DFT results

Q: What does r²SCAN give for the (10-10) surface of MgHfSn2 (R-3m) (5.7 Å film)?
A: The mean distance to the nearest neighbour is 2.885 Å, the distance between the film's outermost nuclei is 5.295 Å and the shortest distance between two atoms is 2.783 Å.

Q: What does r²SCAN give for N2Nb3(10-11) (R-3c) (6.5 Å thick layer)?
A: The mean distance to the nearest neighbour is 2.067 Å, the distance between the film's outermost nuclei is 5.346 Å and the shortest distance between two atoms is 1.980 Å.

Task: estimate the HSE result for BiKS2(10-10) (P-3m1) (10.5 Å thick layer).
Answer: mean distance to the nearest neighbour 2.799 Å, distance between the film's outermost nuclei 8.826 Å and shortest distance between two atoms 2.592 Å

Task: estimate the r²SCAN result for the (010) surface of Au3In5Sb (Imm2) (13.9 Å film).
Answer: mean distance to the nearest neighbour 2.841 Å, distance between the film's outermost nuclei 12.29 Å and shortest distance between two atoms 2.782 Å

Q: What does r²SCAN give for AgPRuSr(100) (P4/nmm) (6.0 Å thick layer)?
A: The mean distance to the nearest neighbour is 2.620 Å, the distance between the film's outermost nuclei is 4.198 Å and the shortest distance between two atoms is 2.284 Å.

Q: What does r²SCAN give for MoTa3(100) (I4/mmm) (6.9 Å thick layer)?
A: The mean distance to the nearest neighbour is 2.764 Å, the distance between the film's outermost nuclei is 4.654 Å and the shortest distance between two atoms is 2.734 Å.

Task: estimate the GGA-PBEsol result for a thin (010)-oriented layer of FePRe (~8 Å thick, outermost Fe replaced by Ru).
Answer: mean distance to the nearest neighbour 2.237 Å, height between the outermost atoms 5.959 Å and distance from a replaced site to the nearest atom of the rest of the film 2.271 Å

Q: What does rVV10 give for a freestanding sheet of MnS2 (R-3m) (2 monolayers)?
A: The mean distance to the nearest neighbour is 2.352 Å, the height between the outermost atoms is 8.788 Å and the mean spacing of the layers is 6.115 Å.